Simulation summary

Calculations on Sn3HfF10 [Pmmm] (at 6 GPa) with PBE yield a first-shell Hf bond distance (max.) of 2.173 angstrom and a ΔV/V_0 of -6.567 %.

With r2SCAN+D3(BJ), we obtain for HfPtS4 [P2/m, No. 10] (-0.75% (100) biaxial strain) a first-shell Hf bond distance (max.) of 2.525 angstrom and a (100) out-of-plane strain of 0.638 %.